r2SCAN meta-GGA predicts that Ta₂RuCo₃Ni₂ in Cmmm has a longitudinal sound velocity vl (polycrystalline) of 5.643 km/s, a vt (polycrystal) of 3.141 km/s and an elastic Debye temperature θD of 449.2 K.
SevenNet-0 (machine-learned potential) predicts that L12 UAl₃ (+1.5% [001] uniaxial strain) (remark: not the ground state) has a lowest ω_opt(Γ) (< 0 if imaginary) of 119.3 1/cm.
r2SCAN meta-GGA predicts that SbBSe in R-3m (+4.5% biaxial strain parallel to (0001)) has a D(E) averaged from about 0.2 eV below to about 0.2 eV above EF of 0.149 states/eV per atom.
DFT (PBEsol) predicts that 15R-SiC in R3m (+1.6% uniaxial strain along [1-100], other dimensions held) has a calculated direct band gap of 3.085 eV. Measurements on unstrained SiC (3C, F-43m) find a smallest direct gap of 6.0 eV (298 K).
MACE-MPA-0 (machine-learned potential) gives MnCu₅ in Cmmm an E_form of 0.05 eV/atom.
HSE06 hybrid DFT predicts that Pd8Sn3 in C2/m (+4.5% uniaxial strain along [100]) (remark: doubtful: the average over energy may be far from the value at the Fermi level itself, and can even change the other way) has a D(E) averaged from about 0.4 eV below to about 0.4 eV above EF of 0.318 states/eV per atom.
HSE06 hybrid DFT gives La₂CoIn₈ in P4/mmm a lowest ω_opt(Γ) (< 0 if imaginary) of 46.74 1/cm.
DFT (PBEsol) predicts that Au2AgSb in P4/mmm has an average vF of 9.494 10⁵ m/s, a C11 of 113.5 GPa, a C12 of 123.3 GPa, a C13 of 55.77 GPa, a C33 of 202.3 GPa and a C44 of -1.89 GPa.
LDA+U predicts that ZnCrSi4O10 in P4/ncc has a largest single-site spin moment (m_max) of 3.680 μ_B.
DFT-LDA gives MnTe₂ in R-3m (-1.6% biaxial strain parallel to (0001)) a D(E) averaged from about 0.2 eV below to about 0.2 eV above EF of 0.740 states/eV per atom, a spin polarization near EF of -18.98 % and a largest single-site spin moment (m_max) of 3.005 μ_B. Measurements on unstrained MnTe2 (pyrite, Pa-3) find an ordered moment of 5 μB (for Mn).
MACE-MPA-0 (machine-learned potential) gives Mn2Fe5Al in I4/mmm a bulk modulus K of 141 GPa.
SevenNet-0 (machine-learned potential) gives HfIrPd in Cmcm (remark: doubtful: it relaxed to a cell whose proportions differ from the given one's by over 8%) a lowest ω_opt(Γ) (< 0 if imaginary) of 26.37 1/cm.